Simulation summary

With SevenNet-l3i5 (machine-learned potential), we obtain for Al3N2As (space group P3m1) (remark: doubtful: it relaxed to a cell whose proportions differ from the given one's by over 8%) a wavenumber of the lowest-lying optical phonon at the Brillouin zone centre (negative if imaginary) of 30.34 1/cm.